Q: What does AMSET without the carriers' screening of phonons (r2SCAN's bands fitted to HSE06's, with spin-orbit coupling) give for RbGe (I41/acd, #142)?
A: The POP share of the total hole scattering rate at 600 K (pure crystal) is 99 %, the ratio of the maximum p-type power factor along the best axis to the worst-axis power factor at the same carrier concentration (AMSET, 600 K) is 1.2, the (S²σ)_max for hole doping along the highest-PF axis (AMSET, T = 600 K) is 0.9 μW/(cm K²), the σ (p = 10¹⁹ cm⁻³, 600 K, AMSET) is 3 S/cm and the hole mobility at p = 10¹⁹ cm⁻³ and 600 K (AMSET) is 2 cm²/(V s).

Task: estimate the AMSET without the carriers' screening of phonons (r2SCAN's bands fitted to HSE06's, with spin-orbit coupling) result for K3AsSe3 (P213).
Answer: POP share of the total hole scattering rate at 600 K (pure crystal) 97 %, ratio of the maximum p-type power factor along the best axis to the worst-axis power factor at the same carrier concentration (AMSET, 600 K) 1.0, (S²σ)_max for hole doping along the highest-PF axis (AMSET, T = 600 K) 0.3 μW/(cm K²), σ (p = 10¹⁹ cm⁻³, 600 K, AMSET) 0.00 S/cm and hole mobility at p = 10¹⁹ cm⁻³ and 600 K (AMSET) 0.0 cm²/(V s)

Task: estimate the AMSET without the carriers' screening of phonons (r2SCAN's bands fitted to HSE06's, with spin-orbit coupling) result for LiSi2N3 (Cmc21, #36).
Answer: POP share of the total hole scattering rate at 600 K (pure crystal) 84 %, ratio of the maximum p-type power factor along the best axis to the worst-axis power factor at the same carrier concentration (AMSET, 600 K) 2.8, (S²σ)_max for hole doping along the highest-PF axis (AMSET, T = 600 K) 12.3 μW/(cm K²), σ (p = 10¹⁹ cm⁻³, 600 K, AMSET) 6 S/cm and hole mobility at p = 10¹⁹ cm⁻³ and 600 K (AMSET) 4 cm²/(V s)

Q: What does AMSET without the carriers' screening of phonons (r2SCAN's bands fitted to HSE06's, with spin-orbit coupling) give for chalcopyrite MgSiAs2?
A: The POP share of the total hole scattering rate at 600 K (pure crystal) is 92 %, the ratio of the maximum p-type power factor along the best axis to the worst-axis power factor at the same carrier concentration (AMSET, 600 K) is 1.2, the (S²σ)_max for hole doping along the highest-PF axis (AMSET, T = 600 K) is 19.6 μW/(cm K²), the σ (p = 10¹⁹ cm⁻³, 600 K, AMSET) is 65 S/cm and the hole mobility at p = 10¹⁹ cm⁻³ and 600 K (AMSET) is 40 cm²/(V s).